formula & space group & system & functional & remark & result \\
\hline
a-In–Ga–Zn–O with cation ratio In:Ga:Zn = 2:1:1 & - & O atom (neighbours Zn at 1.90 Å (which has 4 O), Ga at 1.97 Å (5 O), In at 2.05 Å (6 O)), defect-free, melt-quenched sample 3, broadened by 1 eV, energy scale aligned to the experimental peak of ZnO & r2SCAN with a full core hole & such values missed their lab check; a learned potential made the glass & onset energy of the oxygen K-edge NEXAFS spectrum at the 0.25 Mb level 531.51 eV; E$_{centroid}$ (O K-edge XAS, 528–548 eV) 538.63 eV; O K-edge XAS peak position (1st of 4 peaks) 533.8 eV; energy of the 2nd of 4 peaks in the O K-edge XANES 537.8 eV; O K-edge XANES peak position (peak 3 of 4) 539.6 eV; O K-edge XANES peak energy (peak 4 of 4) 541.3 eV \\
polar orthorhombic (Pca21) HfO2 with Ba on 3.12% of the cation sites and compensating vacancies on 1.56% of the O sites & - & stress-free, one quasi-random Hf31BaO63 cell & HSE & not checked against measurements & computed energy band gap (counting any defect levels) 5.57 eV \\
gas-phase dissociative electron attachment e⁻ + Ge(OEt)2 → Ge(OEt) + OEt⁻ & - & - & ωB97M-V//ωB97X-D3(BJ) & not checked against measurements & thermochemical onset at 0 K 2.34 eV \\
clean Ru(0001) surface & - & reaction HfCp(NMe2)3 → Hf(C5H5)(NMe2)2* + NMe2* (HfCp(NMe2)3 = (cyclopentadienyl)tris(dimethylamido)hafnium) at a full inhibitor layer of pyridine (bound by pyridine → pyridine*; 2.5 per nm²), in-plane cell area 1.57 nm² & r2SCAN+rVV10 & the inhibitors move aside, over an unknown barrier & transition-state Bader charge of the reacting Ru atom 0.05 e; transition-state Bader charge of the reacting Hf atom 2.38 e; transition-state Bader charge of the reacting N atom -1.19 e \\
vapor-phase oxidative addition (OA) step RhCl(CO) + CH$_4$ → RhH(CH$_3$)Cl(CO) & - & - & PW6B95-D3(BJ)//ωB97X-D3(BJ) & the same calculation in ωB97M-V missed its lab check on activation energies & Δ‡H at 298 K (triplet PES, referenced to separated reactants) 122.3 kJ mol⁻¹ \\
SiO$_2$/Si(001) & - & O atom (bonded to 2 Si at 1.60 Å with an angle of 152°; 3.9 Å from the defect's centre; 2.6 Å into the amorphous SiO2 from the interface) at an O vacancy (charge 0; 3.9 Å into the amorphous SiO2 from the interface) in a stack & r2SCAN ΔSCF on HSE06 geometries & atoms' shifts narrowly missed their lab check; one small model of the interface & O 1s binding energy shift with respect to the same atom without the defect -0.10 eV \\
gaseous Sb(NH2)3 & - & name: triamidoantimony & ωB97M-V without VV10//ωB97X-D3(BJ) & not checked against measurements & electronic contribution to the mean static polarizability 10.6 Å3 \\
cubic Li$_2$PtIn & F-43m, cubic & - & RPBE + Boltzmann transport with electron-phonon scattering & the same calculation in r2SCAN missed its lab check & phonon-limited electrical resistivity at 295 K 10.5 μΩ-cm; electron mean free path at 295 K, ρλ/ρ$_{ph}$ 9.39 nm \\
isolated C atom on a single MoS$_2$ layer & - & - & r2SCAN+rVV10 & not checked against measurements; the adatom is metastable, as it's lower once it enters or rearranges the surface & adsorption energy referenced to the isolated gas-phase atom (negative if bound) -2.262 eV \\
a parallel bilayer of SnSe2 on GaSe in AbbA BcA stacking & - & sites lettered from the bottom, anions in capitals, strained to a common lattice & r2SCAN+rVV10 & not checked against measurements & interlayer spacing d (between the facing atomic planes) 3.244 Å; Δφ (electrostatic potential in vacuum, above minus below) -61.8 mV; interlayer shear mode of rigid layers 13.6 cm^-1; layer-breathing phonon frequency with the layers treated as rigid 25.6 cm^-1; transferred electron density Δn (bottom layer → top layer) 2.08 ×10¹² cm⁻² \\
organosilicate glass (SiCOH) with 25% of the bridging O atoms replaced by CH$_2$ (Si$_{32}$C$_{16}$O$_{48}$H$_{32}$ supercell) & - & reaction Si-O + HBr → Si-Br + H-O of one molecule with one Si-O bond, one typical bond, r = 1.62 Å, θ(Si–O–Si) = 144°, nearest neighbors of attacked Si: 4 O, of leaving O: 2 Si & PBE0-D3(BJ) on r2SCAN+rVV10 geometries & the same calculation in r2SCAN+rVV10 missed its lab check on reaction energies; the glass is a bond-switching model; the attacked bond doesn't fully break & Δ$_r$E relative to the infinitely separated molecule and glass, negative if exoergic 0.82 eV \\
cubic W & Im-3m, cubic & (112)[-1-11] shear with a fixed superimposed hydrostatic pressure of 8 GPa, other stresses relaxed to their hydrostatic values, stress and strain in excess of the hydrostatic preload & GGA-PBEsol & - & τ$_{true}$ at shear strain γ = 19.2% 19.3 GPa; τ$_{true}$ at shear strain γ = 21% 18.6 GPa \\
Al,Gd-codoped polar orthorhombic (Pca2_1) ZrO$_2$ with Al on 3.12% and Gd on 3.12% of the cation sites and compensating vacancies on 1.56% of the O sites & - & unstressed, one Zr$_{30}$AlGdO$_{63}$ SQS, uniform polarization inversion, SA-type oxygen displacement across the cation planes, Pbcm structure on the path & LDA & not checked against measurements & energy barrier to polarisation reversal, ΔE$_b$ 113.9 meV per formula unit; relative energy of the reversed state (initial state = 0, dopants not redistributed) -0.2 meV per formula unit; half the switched polarization along c 69.3 μC cm⁻² \\
a-HfO$_2$ (6.7 OH/nm²) & - & reaction Hf(NEtMe)4 → HfC12H32N4(H)* (in which the surface's O-H bond parts, with what it took from the surface in brackets; Hf(NEtMe)4 = tetrakis(ethylmethylamido)hafnium) at a full inhibitor layer of trimethoxy(propyl)silane (bound by Si(nPr)(OMe)3 + H* → SiC5H13O2* + CH4O; 2.5 per nm²), 1.19 nm² surface unit cell, gas-phase pressure of 10 Pa & transition-state theory on rev-vdW-DF2//r2SCAN+rVV10 & not checked against measurements; an unconfirmed saddle; one patch of a glass that a learned potential made; other bonds change too; with estimated vibrations & lg(k$_{rev}$/s⁻¹), T = 250 °C 2.3 \\
Al(C2H5) adsorbed on Al/Ni-terminated NiAl(110) & - & - & rev-vdW-DF2 & - & shortest Al–Ni bond length between adsorbate and surface 2.37 Å; shortest bond from adsorbate Al to surface Al 2.80 Å; length of the Al–C bond in the adsorbed state 1.97 Å; length of the C–H bond in the adsorbed state 1.10 Å; d(C–C) in the adsorbate 1.54 Å \\
bare a-InGaZnO$_4$ & - & etch step HBr(g) → Br (on 2 Zn) + H (on 1 O) (HBr splitting its H-Br bond, starting over In and O), 1.16 nm² slab cell & ωB97M-V//r2SCAN+rVV10 & not checked against measurements; one patch of a glass that a learned potential made & reaction energy with the separated reactants as the zero of energy -2.86 eV \\
the reaction O3* → O2* + O* on Ir(111) precovered with 9.7 O per nm² & - & 1.03 nm² cell & harmonic transition-state theory on r2SCAN+rVV10//rev-vdW-DF2 & the same calculation in rev-vdW-DF2 missed its lab check on clean surfaces' barriers; the layer rearranges into a higher form than its reference, and a lower one may exist; it may split as it lands; the search may have missed a lower arrangement of the layer; the barrier may be too low, as DFT didn't follow the whole path & log10 of the rate constant of the forward reaction in s⁻¹ at 200 °C 12.0; log10 of the rate constant of the forward reaction in s⁻¹ at 300 °C 12.1; log10 of the rate constant of the forward reaction in s⁻¹ at 400 °C 12.3 \\
SiC (polytype 3C, space group F-43m, dopant Bi, Si-site dopant occupancy 3.7%, concentration 1.8×10²¹ cm⁻³) & - & periodic neutral impurities, r2SCAN lattice of the undoped host, spin-orbit coupling neglected & r²SCAN & the same calculation in HSE06 missed its lab check & Fermi energy measured from the top of the valence band 2.414 eV; electron conductivity effective mass 0.395 m₀; Drude plasma frequency 2.50 eV \\
amorphous SiO$_2$ with a surface OH density of 4.1 nm⁻² & - & band of the Hf-N stretch of N bonded to two C and Hf (mixed with the rock of CH3 bonded to C; 2 modes per cell) at the reacting site after the step O-H* + O-Hf(NEtMe)3* → (O)2Hf(NEtMe)2* + HNEtMe (earlier: Hf(NEtMe)4 binds at O-H and loses NEtMe as HNEtMe), 1.5 nm² per periodic cell & GGA-PBEsol & such values missed their lab check in r2SCAN+rVV10; one small patch, and a learned potential made the glass; the product may have lower forms & mean harmonic wavenumber weighted by IR intensity 573 cm^-1 \\
the reaction SiHI3* → SiHI2* + I* on Ru/Si-terminated CsCl-type RuSi(110) & - & - & RPBE//rev-vdW-DF2 & it probably has a faster way to split; DFT didn't follow the whole path; the reactant is unbound in this method, so this means little & activation energy (E$_a$) relative to the adsorbed reactant state 0.22 eV \\
CoSi2 & Fm-3m & fluorite-type structure, in tension along [111], other stresses relaxed & r²SCAN & the structure may change to another form before the highest stress; past the first instability in r2SCAN & tensile stress (true) at 25% extension 34.7 GPa; tensile stress (true) at 27.5% extension 36.5 GPa; tensile stress (true) at 30% extension 37.9 GPa; tensile stress (true) at 32.5% extension 38.6 GPa; tensile stress (true) at 35% extension 38.2 GPa; tensile stress (true) at 37.5% extension 36.3 GPa \\
the reaction MoHO2Cl* → MoO2Cl* + H* on Mo(110) & - & - & harmonic transition-state theory on r2SCAN+rVV10//rev-vdW-DF2 & the same calculation in rev-vdW-DF2 missed its lab check on barriers; the barrier may be too low, as DFT didn't follow the whole path & log10 of the rate constant of the forward reaction in s⁻¹ at 200 °C 8.4; log10 of the rate constant of the forward reaction in s⁻¹ at 300 °C 9.2; log10 of the rate constant of the forward reaction in s⁻¹ at 400 °C 9.7; log10 of the reverse rate constant in s⁻¹ at 300 °C, per site at unit coverages 7.1 \\
a-Al$_2$O$_3$ (7.2 OH/nm²) & - & reaction C3H7Cl2Si* + H* → C3H8 + Cl2Si* at a full inhibitor layer of trichloro(propyl)silane (bound by Si(nPr)Cl3 + H* → SiC3H7Cl2* + HCl; 2.7 per nm²), in-plane cell area 1.11 nm² & transition-state theory on HSE06-D3(BJ)//r2SCAN+rVV10 & r2SCAN+rVV10 missed its lab check on layers' densities and losses; a lower path may exist; one patch of a glass that a learned potential made; the saddle may be that of another motion; the slab has a lower form; with estimated vibrations & decadic logarithm of the rate constant for the forward step in s⁻¹ at 250 °C -10.9 \\
cubic BN & F-43m, cubic & N monovacancy next to a H interstitial defect, charge-state-specific ground-state geometry & HSE & not checked against measurements & ΔV$_{rel}$ (q = +1, E$_F$ = E$_V$) 2.2 Å3; relaxation volume in charge state +1 with the Fermi level at the conduction band minimum 2.7 Å3; dE_f/dε_∥ ((001) biaxial strain, tension positive, charge state +1, E$_F$ = E$_{VBM}$) -86 meV/%; rate of change of the formation energy with uniaxial-stress tensile strain along [110], q = +1, Fermi energy at the valence band edge, lowest value over orientations -81 meV/%; maximum strain derivative of the defect formation energy over orientations, uniaxial tension along [110], charge state +1, Fermi level at the VBM -5 meV/% \\